First-principles data

## FeGa3 (space group P63/mmc)
r²SCAN results
gain of a non-collinear order over the lowest collinear one: 0.0 meV per magnetic atom
gain of a non-collinear order with the crystal held: 0.0 meV per magnetic atom
gain of a non-coplanar order over the lowest flat or collinear one: 0.0 meV per magnetic atom
gain of the lowest order found, collinear or not, over the try's own: 23.9 meV per magnetic atom
net moment per magnetic atom with spins free to turn: 0.00 μB
magnetisation with spins free to turn: 0.00 T

## monoclinic ZrS₂ (space group P2₁/m), non-spin-polarized
r2SCAN+rVV10 results
volume: 20.3 Å³ per atom